Simulation summary

Na1 O2 Rb5 Te1 [#123] was studied in LAK, where its computed energy band gap equals 0.71 eV.
Nb1 O6 Sr2 Ti1 [#87] (uniaxially strained by +3% along [110], zero transverse strain) was studied in HSEsol, where its computed energy band gap equals 0.00 eV.
Within SCAN, Ga4 N3 P1 [#121] is found to have a computed energy band gap of 1.04 eV.
ordered Cd0.2Hg0.4Zn0.4Se [#119] was studied in HSE03, where its computed energy band gap equals 0.78 eV.
HfTi2N2 [Immm] (at 2.5 GPa) was studied in HISS, where its computed energy band gap equals 0.00 eV.
Ag1 Al2 As1 Se2 [#119] was studied in HSE06 hybrid DFT, where its computed energy band gap equals 1.89 eV.
HgBiOSe [C2] was studied in DFT (PBEsol), where its computed energy band gap equals 0.76 eV.
Within HSE06 hybrid DFT, Al2 As2 In1 P1 [#156] (+2% axial strain in the [0001] direction) is found to have a computed energy band gap of 1.54 eV.